Q: What does SevenNet-l3i5 (machine-learned potential) give for InSeO₃F [P1̄]?
A: The average volume per atom is 15.2 Å³ per atom.